Computed values

Q: What does transition-state theory on rev-vdW-DF2//r2SCAN+rVV10 (no better than guessing on published processes) give for the initial uptake of (2,4-dimethylpentadienyl)(ethylcyclopentadienyl)ruthenium after the inhibitor pyridine (100 Pa; a layer with a one-molecule gap in each cell wherever it stays) on bare TiN(100) versus amorphous Si3N4 with 4.3 NH2 and 4.3 NH per nm² (precursor at 10 Pa) (remark: this method missed its lab check on sticking probabilities; first steps on ideal surfaces, not a film's selectivity; one patch of a glass that a learned potential made; the slab has a lower form; this approach missed its lab check on selectivity; uptake on Si3N4 may be too low; uptake on TiN(100) may be too low)?
A: The base-10 logarithm of the TiN(100)-to-Si$_3$N$_4$ uptake rate ratio at 250 °C is -47.3 and the base-10 logarithm of the TiN(100)-to-Si$_3$N$_4$ uptake rate ratio at 350 °C is -40.7.